Q: What does HSE06 at r2SCAN's lattice give for a complex of substitutional Ti on the Hf site and the N interstitial in baddeleyite-type HfO2 (charge +1, C1 symmetry)?
A: The mean distance from N to 2 O neighbours (for the defect's N) is 1.424 Å.

Q: What does detailed balance with unit sticking on RPBE//rev-vdW-DF2 give for Al(CH3CH(CH3)O)Cl2 on the Al-terminated γ-TiAl(110) surface (remark: the same calculation in rev-vdW-DF2 missed its lab check on binding energies)?
A: The log10 of the desorption rate constant in s⁻¹ (200 °C) is 3.4, the log10 of the desorption rate constant in s⁻¹ (300 °C) is 5.9 and the log10 of the desorption rate constant in s⁻¹ (400 °C) is 7.7.

Task: estimate the PBE0-D3(BJ)//ωB97X-D3(BJ) result for gaseous BHFCl (name: chlorofluoroborane) (remark: not checked against measurements; the ion is at best metastable).
Answer: adiabatic electron affinity -0.16 eV and anion vertical detachment energy 1.00 eV

Q: What does r2SCAN with HSE06 band edges give for substitutional Mo on the Al site in zinc-blende AlP (space group F-43m) (in the growth that favours it most, with chemical potentials relative to the elements of -1.16 eV for Mo and -1.24 eV for Al) (remark: an unsure finite-size correction; not checked against measurements)?
A: The formation energy with Fermi level at valence band top (charge +3) is 2.01 eV.

Q: What does rev-vdW-DF2 give for SiI* → I* + Si* on Mo(321) (remark: not checked against measurements)?
A: The reaction energy (each species adsorbed separately) is -2.27 eV.

Task: estimate the RPBE//r2SCAN+rVV10 result for the reaction F(g) → F(surface) on RuAl(110) surface carrying 16.0 adsorbed fluorine atoms per nm², with no adsorbates beforehand (1.00 nm² cell) (remark: r2SCAN+rVV10 missed its lab check; a rebuilt layer, which a real surface needn't reach; r2SCAN+rVV10's magnetism here may be an artefact).
Answer: mean reaction energy (from zero up to this coverage) -4.71 eV

Q: What does scalar-relativistic r2SCAN give for an isolated pair of neutral N and Mg atoms (lowest electronic state found, head-on collision, by centre-of-mass energy) (remark: not checked against measurements)?
A: The distance of closest approach (at 1 eV) is 1.547 Å, the distance of closest approach (at 3 eV) is 1.428 Å, the distance of closest approach (at 10 eV) is 1.212 Å, the distance of closest approach (at 30 eV) is 0.942 Å, the distance of closest approach (at 100 eV) is 0.659 Å and the distance of closest approach (at 300 eV) is 0.464 Å.

Task: estimate the r2SCAN + a Boltzmann size-effect model result for L10 PtZn (space group P4/mmm) ((001) top surface, current along [100], single crystal with fully diffuse surfaces) (remark: not checked against measurements; its bulk resistivity comes from a calculation that missed its lab check).
Answer: square-wire resistivity at 295 K (5 nm wide) 35.5 μΩ cm, square-wire resistivity at 295 K (10 nm wide) 20.0 μΩ cm and square-wire resistivity at 295 K (20 nm wide) 11.9 μΩ cm

Q: What does transition-state theory on RPBE//r2SCAN+rVV10 give for the etch step (*N)2ZrF2 + H2O(g) → (*N)ZrF2(OH) + *NH (H2O breaking the Zr-N back bond; once the site has reacted with 1 HF; Zr in place of the reacting Si atom; the site also has a dative bond to *NH; the site also has a dative bond to *NH2) on (0001) face of beta-Si3N4 carrying 6.0 NH2 and 6.0 NH groups per square nanometer (1.50 nm² cell) (remark: r2SCAN+rVV10 missed its lab check on barriers)?
A: The log10 of the rate of crossing the barrier in s⁻¹ (from the gas at 1 Torr, per free site, 25 °C) is -24.8, the log10 of the rate of crossing the barrier in s⁻¹ (from the gas at 1 Torr, per free site, 250 °C) is -13.5, the log10 of the rate of crossing the barrier in s⁻¹ (from the gas at 1 Torr, per free site, 600 °C) is -7.4 and the log10 of the rate constant of crossing the barrier in s⁻¹ (from the adsorbed state, 25 °C) is -17.2.

Task: estimate the dielectric-dependent range-separated hybrid r2SCAN result for Ti-for-W substitution in a freestanding 2H-phase WS2 monolayer (remark: depends on the cell's size; such values missed their lab check).
Answer: transition level above valence band (+1/0) 0.22 eV, transition level below conduction band (+1/0) 2.70 eV and transition level relative to the vacuum level (+1/0) -6.21 eV

Q: What does scalar-relativistic LDA give for a single gas-phase pair of neutral Sc and Pt atoms (lowest electronic state found, relative to the separate atoms) (remark: not checked against measurements; lacks spin-orbit coupling, which matters here)?
A: The interaction energy (1.6 Å apart) is 0.037 eV, the interaction energy (1.8 Å apart) is -5.106 eV and the interaction energy (2 Å apart) is -6.710 eV.

Q: What does LAK + Boltzmann transport with a constant mean free path give for HfAg (space group P4/nmm) (r2SCAN structure) (remark: the same calculation in r2SCAN missed its lab check)?
A: The apparent carrier density from the size of the mean Hall coefficient at 295 K is 4.52 ×10²² cm⁻³ and the Hall mobility at 295 K per nm of mean free path is 0.945 cm²/(V s).